According to RPA@r2SCAN, tetragonal TiNbGa$_2$ (space group P4/mmm) has an E$_f$ of -0.4 eV per atom.
At the DFT-r2SCAN level, YZn2Al2 (space group I4/mmm) (remark: without LO-TO splitting) shows a maximum zone-center phonon frequency (no LO-TO splitting) of 300 1/cm.
According to DFT-r2SCAN, monoclinic CaMgPO$_4$F (space group C2/c) has a lowest zone-center optical phonon frequency (negative if imaginary) of 36.88 1/cm, a ⟨ε$_∞$⟩ of 2.623 and a long-wavelength index of refraction (isotropic average) of 1.619. When it is measured, the refractive index is 1.594 (isokite, at 589 nm, monoclinic).
At the r2SCAN+rVV10 level, rhombohedral Mo$_2$NiAl$_3$ (space group R$\bar{3}$m) shows an E$_f$ of -0.4 eV per atom.
According to DFT-PBEsol, MgCN2 (space group R-3m) (-2% uniaxial strain along [11-20]) has a calculated minimum direct energy gap of 4.530 eV.
According to DFT-HSE06, V5NbC2N4 (space group Amm2) has a DOS near E$_F$ (about ±0.4 eV) of 0.233 states/eV per atom.
At the DFT-r2SCAN level, CrPt5 (space group P4/mmm) shows an E$_f$ of -0.1 eV per atom.
According to DFT-r2SCAN, TiPdPtGa (space group F-43m) (on the lattice of TiPdNiGa) has a lowest zone-center optical phonon frequency (negative if imaginary) of 89.68 1/cm.
According to DFT-PBEsol, BaYCuS3 (space group Cmcm) (+3.38% shear strain between [001] and [010]) has an elastic strain energy of 0.917 meV per atom and a shearing stress of 0.415 GPa.
At the DFT-PBEsol level, InAlP2 (space group P-4m2) (+0.5% biaxial strain in the (110) plane) shows an elastic strain energy of 0.369 meV per atom and an average in-plane stress (tensile positive) of 0.518 GPa.
At the DFT-PBEsol level, AlGa2As2Sb (space group P3m1) shows an incompressibility of 61 GPa.
According to DFT-PBEsol, PbMg3SSe3 (space group Pmm2) has a lowest zone-center optical phonon frequency (negative if imaginary) of 28.32 1/cm, a ⟨ε$_∞$⟩ of 5.792 and a long-wavelength index of refraction (isotropic average) of 2.407.
At the EAM (force field) level, tetragonal Ti$_2$Ni (space group I4/mmm) (remark: without LO-TO splitting) shows a maximum zone-center phonon frequency (no LO-TO splitting) of 272 1/cm.
According to r2SCAN+rVV10, tetragonal VMn$_2$Zn (space group P4/mmm) (remark: doubtful) has a DOS near E$_F$ (about ±0.4 eV) of 0.460 states/eV per atom, a spin polarization ratio near the Fermi energy of -0.43 % and a maximum site-projected spin moment of 3.485 Bohr magnetons.
According to DFT (LDA), chalcopyrite CuBSe$_2$ (space group I$\bar{4}$2d) (-3% biaxial strain in the (100) plane) has a cell volume per atom of 16 Å^3/atom.
At the Stillinger-Weber (force field) level, monoclinic ordered Cd$_{0.5}$Zn$_{0.5}$Te (space group Cm) shows a cell volume per atom of 31 Å^3/atom.